First-principles data

formula; symmetry; case; functional; remark; result
ordered W0.5Mo0.5Se2; Pmmn; ultrathin sheet, 2 layers thick; PBE+D3(BJ); -; electron affinity 3.84 eV
cubic diamond (C); -; (110)-oriented surface, slab thickness 3.8 Å, H-passivated; r2SCAN+D3(BJ)-ATM; -; VBM depth below vacuum 3.90 eV
rock-salt ScSb(001) slab; -; slab thickness = 14.7 Å; PBE; -; DOS within ~0.2 eV of EF 0.180 states/eV per atom
CdCuSe2; R3m; (11-20) surface, 8.0 Å film; PBE; -; DOS within ~0.2 eV of EF 0.588 states/eV per atom
ordered BaSe0.75S0.25; Pm-3m; -; PET-OMat-S (machine-learned potential); -; formation energy per atom -2.05 eV atom⁻¹
InGaSe2; P63mc; sheet, 2 layers; HSE06@PBE; doubtful; electron affinity 4.43 eV
In2AlGaPAs3; Pmm2; -; PBE+D3(BJ); doubtful: it includes the strain energy of another functional's geometry; In2Ga2PAs3–In2Al2PAs3 mixing energy (Pmm2 endmembers as reference) 4.772 meV/atom
LaCo2B2(100) slab; I4/mmm; slab thickness = 7.1 Å; PBEsol; -; specific surface energy 2.44 J m⁻²
BC2N(110) slab; P222_1; slab thickness = 12.8 Å; HSE06@PBE; doubtful: the step to a band edge, which was taken from another method's bands, may not hold here; VBM depth below vacuum 6.06 eV
chalcopyrite MgGeAs2(110) slab; -; slab thickness = 8.4 Å; LDA; -; VBM depth below vacuum 5.25 eV
ordered NiGe0.5Si0.5(001) slab; P2_1/m; slab thickness = 11.3 Å; PBEsol; -; DOS within ~0.2 eV of EF 0.438 states/eV per atom
Sn5Si7; P1; neutral Cu interstitial, 24-atom cell, Sn-rich; rSCAN; doubtful: it includes the strain energy of another functional's geometry; formation energy 1.35 eV
B2 CoSi; -; -; MACE-MPA-0 (machine-learned potential); -; average volume per atom 10.4 Å³ per atom
CoNiSi4(100) slab; C2/m; slab thickness = 18.5 Å; PBE; doubtful: it includes the strain energy of another functional's geometry; specific surface energy 1.29 J m⁻²
BaNa2S2; P-3m1; P replacing S (P_S), 1 out of 12; PBEsol; -; "total spin magnetic moment of the cell 1 Bohr magnetons; highest spin moment of any atom 0.296 Bohr magnetons"
B20 AuBe; -; neutral Au monovacancy (V_Au), 32-atom simulation cell; r²SCAN; -; DOS within ~0.4 eV of EF 0.256 states/eV per atom